Computed values

Calculations on SiH₃ adsorbed on silicon (100)-(2×1) terminated with one Cl per dimer atom (coverage 0.85 × 10¹⁴ cm⁻², molecular state) with r2SCAN+rVV10 (remark: a self-trapped state could be lower; the gap nearly closes, so it's sensitive to the cell and method; at best metastable, as a reacted form is lower in r2SCAN+rVV10) yield a length of the shortest adsorbate-to-surface Si-Cl bond of 2.36 angstrom and a maximum change in Si–H bond length upon adsorption of -0.014 angstrom. With PBE0-D3(BJ) on r2SCAN+rVV10 geometries, we obtain for the reaction Si-C + H2O → Si-OH + H-C of one molecule with one Si-C bond in SiOCN glass (H atomic fraction 11%, model stoichiometry Si₄₀O₄₀N₁₈C₁₀H₁₄) (one typical site, d(Si–C) = 1.88 Å, ∠Si–C–X = 106°, 106° and 129° to this bond, attacked Si coordination 2 O + 1 N + 1 C, leaving C coordination 2 H + 2 Si) (remark: the same calculation in r2SCAN+rVV10 missed its lab check on reaction energies; the glass is a bond-switching model) a reaction energy relative to the gas-phase molecule and the pristine glass (negative = exothermic) of 0.10 eV. With r2SCAN, we obtain for Hᵢ-F_O in cubic MgO (space group Fm3̄m) (charge 0, atom: Mg with 1 F at 1.89 Å and 5 O at 2.00 to 2.15 Å, 1.9 Å from the defect) a QTAIM atomic charge of Mg in the ground state of 1.67 e and a Δq_Bader(Mg) relative to the pristine bulk of 0.00 e. Calculations on the reaction Hf-N + HF → Hf-F + H-N of one molecule with one Hf-N bond in a-Hf₂Si₂O₅N₂ (single bond of length 2.09 Å chosen for a low saddle-point energy, nearest neighbours 3 O and 3 N for the attacked Hf, 1 Si and 2 Hf for the leaving N, angles to the bond at the latter 111° and 122°) with PBE0-D3(BJ) on r2SCAN+rVV10 geometries (remark: the same calculation in r2SCAN+rVV10 missed its lab check on reaction energies; a learned potential made the glass; other bonds change too; the search is unsure in glasses with a metal; the molecule falls apart with no barrier; the attacked bond doesn't fully break) yield a reaction energy relative to the gas-phase molecule and the pristine glass (negative = exothermic) of -1.65 eV. Calculations on the etch step (*O)2Si(CH3)2 + HF(g) → (*O)SiF(CH3)2 + *OH (HF breaking the Si-O back bond) on amorphous SiO₂ with a surface Si-CH₃ density of 4.1 nm⁻² (at the Si atom initially bonded to two O (1.64, 1.65 Å) and two C (1.84, 1.85 Å), 1.65 Å bond cleaved, 1.45 nm² surface cell) with r2SCAN+rVV10 (remark: one patch of a glass that a learned potential made; one site of one small amorphous model; charges from the smooth valence density) yield a sum of the Bader charges of the atoms from the gas phase at the TS of -0.11 e. With PBEsol on r2SCAN+rVV10 geometries, we obtain for a free-standing HfO₂ slab (parent phase: polar orthorhombic Pca21, orientation: (011), cation layers: 8) (P ∥ c, 3 HCl(ads) per face, 37 Å² cell) (remark: not checked against measurements; includes the effect of the field from its faces' net charge; it may have no barrier to the lower form; only metastable) a slab energy in excess of the bulk crystal and free HCl at 0 K, divided by the total area of both surfaces of -0.016 J/m² and an E_rel w.r.t. monoclinic P21/c bulk and HCl(g) at 0 K of 55.4 meV per cation. With RPBE-D3//r2SCAN+rVV10, we obtain for Hf(NEt2)4 adsorbed on hydroxylated monoclinic ZrO2(-111), with 4.5 bridging OH per nm² (coverage 0.56 × 10¹⁴ cm⁻², molecular state) (remark: not checked against measurements; at best metastable, as a reacted form is lower in r2SCAN+rVV10) an adsorption energy (negative if bound) of -1.48 eV. Calculations on an O atom (bonded to 2 In, 1 Ga and 1 Zn; 3.89 Å from the defect) at interstitial H (charge -1; as H on metal; nearest metals In at 1.8 Å, Zn at 2.0 Å, In at 2.8 Å, In at 2.9 Å and Ga at 2.9 Å) in amorphous In-Ga-Zn oxide (In:Ga:Zn = 2:1:1) with LAK on r2SCAN geometries (remark: such values missed their lab check; a learned potential made the glass; usually not the lowest form at this charge) yield a C_Q(¹⁷O) of 2.46 MHz. With DD-r2SCAN, we obtain for interstitial N next to interstitial N in wurtzite GaN (space group P63mc) (in its lowest form at each charge) (remark: not checked against measurements) a relaxation volume for q = +1, EF at the VBM of 19.2 Å³, a relaxation volume of the defect with charge +1, electron chemical potential at the CBM of 25.2 Å³, a dE_f/dε_∥ ((001) biaxial strain, tension positive, charge state +1, EF = E_VBM) of -607 meV/%, a strain derivative of the defect formation energy for uniaxial stress along [100] (tensile strain positive), charge state +1, EF at the VBM, minimum over defect orientations of -291 meV/% and a max. dE_f/dε over orientations (uniaxial stress ∥ [100], tensile ε > 0, q = +1, EF = E_VBM) of -38 meV/%. Calculations on the reaction SiH3CH3(g) + H* → SiH2CH3* + H2(g) (exchange with a surface group; the two bonds swap partners) at a surface Ge atom next to Ge on H-saturated Si(001)-(2×1) surface (2.36 nm² surface cell) with transition-state theory on HSE06-D3(BJ)//r2SCAN+rVV10 with a CCSD(T) cluster correction (remark: not checked against measurements) yield a log10(r/s⁻¹) per free site from the gas at 1 Torr and 400 °C of -12.8, a log10(r/s⁻¹) per free site from the gas at 1 Torr and 600 °C of -9.0, a log10(r/s⁻¹) per free site from the gas at 1 Torr and 800 °C of -6.6, a log10(r/s⁻¹) per free site from the gas at 1 Torr and 1000 °C of -4.9, a log_10 k(400 °C) for barrier crossing by the adsorbed reactant (k in s⁻¹) of -4.7 and a log_10 k(600 °C) for barrier crossing by the adsorbed reactant (k in s⁻¹) of -0.6. With B2GP-PLYP-D3(BJ)//ωB97X-D3(BJ), we obtain for the electron-attachment-induced cleavage of vapor-phase AlH₂(NH₂) into neutral AlH(NH₂) and the atomic hydrogen anion (remark: not checked against measurements) a thermodynamic energy threshold E_thr at 0 K of 3.06 eV. Calculations on the reaction B(NH₂)₂(g) + e⁻ → B(NH₂)⁺(g) + NH₂(g) + 2e⁻ with CCSD(T)//ωB97X-D3(BJ) (remark: not checked against measurements) yield a thermodynamic energy threshold E_thr at 0 K of 12.86 eV.